r2SCAN meta-GGA predicts that a neutral V_{Au} center (8-fold site) in Sr4Au3Bi (space group I4/mmm, tetragonal) (32-atom supercell) has a mean radial displacement of the defect's first coordination shell (positive outward) of 0.058 Å and a maximum host-atom displacement Δr_max of 0.300 Å.

HSE06 hybrid DFT gives SrNi2Mg3 (space group P6/mmm, hexagonal) a volume per atom of 20.8 Å³ per atom.

HSE06 hybrid DFT predicts that Ba5Pt2In (space group Fmmm) has an average DOS within approximately ±0.4 eV of the Fermi level of 0.597 states/eV per atom.

r2SCAN meta-GGA predicts that an Al_{Cd} center in CdZn3S3Se (space group Pma2, orthorhombic) (1 of 4 replaced) has a lattice parameter along the a axis of 7.894 Å, a unit-cell parameter b of 7.884 Å, a cell parameter along the c axis of 5.575 Å, a ⟨d⟩ from the doped site to its 4 NNs of 2.324 Å and a relative change in volume per atom of -0.030 %.